one-shot HSE06 on r2SCAN+rVV10 orbitals and geometries gives a self-supporting (101)-cut sheet of orthorhombic HfO₂ (polar space group Pmn2_1, No. 31) made up of 6 layers of cations (indexed on a 3.4 × 5.1 × 3.8 Å cell, 1×2 cell, with 1 × (O²⁻ added on the positive face and O²⁻ taken off on the negative face) per 52 Å² cell) (remark: not checked against measurements; it may have no barrier to the lower form; only metastable; the k-mesh can miss a band edge) an ionization energy at the positive polar face of 8.60 eV, an IE of the P⁻ face of 8.03 eV, an electron affinity E_vac − EC on the side with positive bound polarization charge of 3.75 eV, a depth of the conduction band minimum below the vacuum level of the negative polar face of 3.19 eV and a calculated band gap (counting any surface states) of 4.84 eV.